DFT results

formula  space group  system  method  remark  result  expt.
Ti2NbMn3  P4/mmm  -  rVV10  -  mean density of states in a window of roughly ±0.4 eV centred on EF 1.017 states/eV per atom  -
FeIr4Co3  C2/m  Ni_Ir, on 1 of 16 sublattice sites  DFT-r2SCAN  doubtful: the cells may be in different spin or electronic states, so their differences needn't come from the stated change  total magnetic moment per cell 36 Bohr magnetons  -
YPt2Al3  P-3m1  Sn_Al, on 1 of 27 sublattice sites  TM  -  mean density of states in a window of roughly ±0.4 eV centred on EF 0.377 states/eV per atom  -
Y3Sc2AlN6  C2/m  -  SG4  doubtful: the gap is so narrow that the bands may be crossed or inverted  calculated Eg 0.1 eV  -
CsScCdBr6  P312  (11-20) surface, 14.0 Å film  DFT-PBEsol  -  calculated Eg^dir 2.767 eV  -
ordered CaMg0.5Zn1.5  R-3m  Ga_Zn, on 1 of 12 sublattice sites  DFT-r2SCAN  -  mean density of states in a window of roughly ±0.4 eV centred on EF 0.532 states/eV per atom  -
InGa2AlP4(11-20) surface  P3m1  9.8-Å-thick slab  HISS  doubtful: it includes the strain energy of another functional's geometry  surface formation energy 0.8 J m-2  -
paramontroseite vanadium dioxide  Pnma  Cr_V, on 1 of 8 sublattice sites  DFT-PBEsol  -  ΔE_sub 1.2 eV  -
ScGaO3  R3  Ti_Sc (site 1 of 2), on 1 of 8 sublattice sites  DFT-r2SCAN  -  total magnetic moment per cell 1 Bohr magnetons; largest local spin magnetic moment μ_spin 0.653 Bohr magnetons  -
silver tetraiodomercurate (Ag2HgI4)  I-42m  (101) facet, 22.6-Å-thick slab  DFT-r2SCAN  -  surface formation energy 0.1 J m-2  -
Mg4ZnSTeSe3  P1  -  SCAN0  -  calculated Eg 4.2 eV  -
Mg7Sc  I4/mmm  Sc_Mg⁰ (next to 10 Mg and 2 Sc), 72-atom supercell, Mg-rich conditions  DFT-HSE06  doubtful: it includes the strain energy of another functional's geometry  defect formation energy 0.4 eV  -
ZrCo6Si6  P6/mmm  -  DFT-PBEsol  -  V/N 12 Å³ per atom  -
Ca4Sn2N(001) surface  I4_1/amd  14.3-Å-thick slab  HSEsol  -  mean density of states in a window of roughly ±0.2 eV centred on EF 0.596 states/eV per atom  -
Hf3IrAl3Si2  P31m  -  DFT (LDA)  -  mean density of states in a window of roughly ±0.4 eV centred on EF 0.580 states/eV per atom  -
ZrTi2Pt4Si4  Imm2  -  DFT-r2SCAN  -  mean density of states in a window of roughly ±0.4 eV centred on EF 0.400 states/eV per atom; G_VRH 86.51 GPa; Young's modulus (Voigt–Reuss–Hill average) 226.5 GPa; alloy formation enthalpy from the Immm parent compounds Zr3Pt4Si4 and Ti3Pt4Si4 27.84 meV atom⁻¹; Poisson's ratio (Voigt–Reuss–Hill average) 0.309; polycrystalline longitudinal elastic wave velocity vl 5.471 km/s  -
PtSnSe  Pca21  -  DFT-PBEsol  doubtful: the gap is so narrow that the bands may be inverted  me* 0.15 m₀  -
TaFeB(10-10) surface  P-62m  20.5-Å-thick slab  DFT-PBEsol  doubtful: the cells may be in different spin or electronic states, so their differences needn't come from the stated change  surface formation energy 4.1 J m-2  -
CsKCd2P2  P-3m1  -  DFT-PBEsol  -  Debye characteristic temperature from elastic data 234.6 K  -
Sc2PtSn  P21/m  (010) surface, 4.4 Å film  DFT-PBEsol  -  mean density of states in a window of roughly ±0.2 eV centred on EF 0.706 states/eV per atom  -
Y3ScAg2(101) surface  P4/mmm  17.0-Å-thick slab  DFT-r2SCAN  -  mean density of states in a window of roughly ±0.2 eV centred on EF 1.004 states/eV per atom  -
Sc2ZrAl5  I4/mmm  Va_Zr⁰, 32-atom supercell, referenced to the pure elements  MS-B86bl  doubtful: it includes the strain energy of another functional's geometry  defect formation energy 2.8 eV  -
LaPd5Ag2  I4/mmm  -  AM05  doubtful: it includes the strain energy of another functional's geometry  formation energy -0.4 eV/atom  -
CaBi2ZrO6  R3  Zr_Bi⁰ (site 2 of 2), calculated in a cell of 30 atoms  DFT-r2SCAN  -  calculated energy of the lowest unoccupied state relative to the highest occupied state 1.242 eV  -
BaNiSi2  P21/m  -  PBEsol+DMFT  -  maximum long-time d-shell magnetic moment in the paramagnetic phase 0.057 Bohr magnetons; instantaneous d-shell moment (maximum over sites) 0.982 Bohr magnetons; quasiparticle mass enhancement factor m*/mb 1.092  -
Ga4Al2PAs5  P1  P_i⁰, 24-atom supercell, referenced to the pure elements  DFT-PBEsol  -  defect formation energy 2.7 eV  -
K2CdSnS4(100) surface  I-42m  15.4-Å-thick slab  HSE12s  -  calculated Eg 3.4 eV  bulk K2CdSnS4 (monoclinic): band gap 2.2 eV
Pb5SSe3Te  Cm  Pb_Se⁰ (site 1 of 3), calculated in a cell of 30 atoms  DFT-r2SCAN  -  average outward displacement of the defect's nearest neighbors 0.065 Å; displacement d_max of the most displaced host atom 0.105 Å  -
YNbN2  P6_3/mmc  -  optB88-vdW  -  mean density of states in a window of roughly ±0.4 eV centred on EF 0.029 states/eV per atom  -
Sc5TeSe5  P-1  Br substituting for Se (site 3 of 3), 1 in 15  DFT-PBEsol  -  ΔE_sub 0.6 eV  -
Ti12Zn3Sn  Im-3m  -  MACE-MPA-0 (machine-learned potential)  -  formation energy -0.1 eV/atom  -
TaW3Se6Te2  Pmm2  -  r2SCAN+D3(BJ)  -  mean density of states in a window of roughly ±0.4 eV centred on EF 0.231 states/eV per atom  -